Q: What does BLYP give for Al₃Ga₂P₃As₂ [No. 160] (under biaxial strain of -1% in the (0001) plane)?
A: The calculated bandgap is 1.4 eV.

Q: What does PBEsol give for Ga₃AlGeO₈ [No. 8]?
A: The hole eff. mass (directional harmonic avg.) is 3.026 m_0, the Voigt–Reuss–Hill shear modulus is 82.23 GPa, the Young's modulus (Voigt–Reuss–Hill average) is 211.6 GPa, the max. Γ phonon freq. (computed cell) is 800.3 cm⁻¹, the formation energy referenced to the C2/m phases of Ga₄GeO₈ and Al₄GeO₈ is -4.054 meV/atom and the Hill-averaged Poisson ratio is 0.286.